Q: What does r2SCAN give for Heusler ScPd$_2$In?
A: The shear modulus μ is 44 GPa and the tensile modulus is 119 GPa.